We ran HSEsol on a neutral molybdenum monovacancy (V_Mo) (3-fold site) in Ta3Mo3Al2C4 in P-3m1 (48 atoms/cell) and found that its DOS near E_F (about ±0.4 eV) is 0.304 states/eV per atom. We ran r2SCAN on a zirconium atom occupying a titanium lattice site (Zr_Ti) in Ti3Ir2Sn3 in P-62m (on 1 of 9 sublattice sites) and found that its ΔE_sub is -0.1 eV. We ran LDA on Bi2Ge2O7 in C2/m (remark: doubtful: it includes the strain energy of another functional's geometry) and found that its formation energy is -1.8 eV per atom. When a neutral arsenic monovacancy (V_As) (site 3 of 3) in Ga6PAs5 in C2 (36-atom supercell, elemental reference states) is calculated with PET-OMAD-S (machine-learned potential), the formation energy is 2.9 eV. We ran HSE06 on Ca4Au3Bi in R-3m and found that its volume per atom is 26 Å³/atom. When S substituting for Se (4-fold site) in Co4GaSe8 in I-4m2 (1 in 16) is calculated with r²SCAN+rVV10, the ΔE_sub is -0.4 eV. When a (001)-oriented Gd2ZrO5 surface in Cmcm (16.3-Å-thick slab) is calculated with PBEsol, the maximum spin magnetic moment on a single atom is 6.835 μ_B. We ran mTASK on a (100)-oriented YRhAu2 surface in I4/mmm (8.0-Å-thick slab) and found that its DOS near E_F (about ±0.2 eV) is 0.475 states/eV per atom.